{"compound": "In-Zn-O in the amorphous phase (In:Zn at. ratio 5:1)", "system": "H atom (neighbours Zn at 1.79 Å (which has 4 O), In at 2.03 Å (4 O); nearest O at 2.67 and 2.70 Å) at an O vacancy with one H 2.6 Å away (charge 0; as H on metal; the missing O was bonded to 3 In; the metals nearest to the vacant site are In at 2.0 Å, In at 2.1 Å, In at 2.3 Å, Zn at 3.3 Å and Zn at 3.3 Å)", "method": "r2SCAN", "remark": "not checked against measurements; a learned potential made the glass; it may ionize in a larger cell; this form is never the stable one in HSE06", "¹H isotropic hyperfine coupling constant [MHz]": 39.8, "smallest-magnitude principal value of the ¹H hyperfine tensor [MHz]": 38.6, "principal ¹H hyperfine coupling constant of intermediate magnitude [MHz]": 38.9, "¹H A-tensor principal value (largest by absolute value) [MHz]": 41.8}
{"compound": "Ga-Zn-O in the amorphous phase (Ga:Zn at. ratio 1:2)", "system": "H atom (neighbours Zn at 1.67 Å (which has 3 O), Zn at 1.68 Å (3 O); nearest O at 2.59 and 2.68 Å) at an O vacancy with one H 2.1 Å away (charge 0; as H on metal; the missing O was bonded to 1 Ga and 3 Zn; the metals nearest to the vacant site are Ga at 1.7 Å, Zn at 2.1 Å, Zn at 2.4 Å, Zn at 2.4 Å and Zn at 3.3 Å)", "method": "r2SCAN", "remark": "not checked against measurements; a learned potential made the glass; it may ionize in a larger cell; this form is never the stable one in HSE06", "¹H isotropic hyperfine coupling constant [MHz]": 18.3, "smallest-magnitude principal value of the ¹H hyperfine tensor [MHz]": 16.4, "principal ¹H hyperfine coupling constant of intermediate magnitude [MHz]": 16.6, "¹H A-tensor principal value (largest by absolute value) [MHz]": 22.0}